[PBEsol] cubic Mg₃AuN (Pm3̄m): volume = 15 Å³ per atom
[r²SCAN] rhombohedral CdMg₆S₇ (R3m): volume = 23 Å³ per atom
[r²SCAN] rhombohedral Ga₅P₂AsSb₂ (R3m): volume = 24 Å³ per atom
[SevenNet-0 (machine-learned potential)] tetragonal PtNiAl₂ (I4̄m2): volume = 14 Å³ per atom
[MACE-MPA-0 (machine-learned potential)] orthorhombic Zr₃TiPb₂O₄ (Amm2): volume = 16 Å³ per atom
[HSE03] Hf3GeSn2 (P3m1): volume = 25 Å³ per atom
[mBEEF] rhombohedral WMoO₆ (R3m), +1% uniaxial deformation along [0001]: volume = 14 Å³ per atom
[r²SCAN] trigonal GaAl₂P₂As (P3m1), at a pressure of 1.5 GPa: volume = 21 Å³ per atom
[rev-vdW-DF2] rhombohedral In₃GaP₂Sb₂ (R3m), biaxially strained by +2.4% in the (0001) plane: volume = 31 Å³ per atom
[r²SCAN] rhombohedral In₇As₂Sb₅ (R3m), +1.5% uniaxial deformation along [112̄0]: volume = 34 Å³ per atom
[PBEsol] hexagonal KHI₂ (P6₃/mmc): volume = 45 Å³ per atom
[r²SCAN] AuGaSnS4 (I-4): volume = 24 Å³ per atom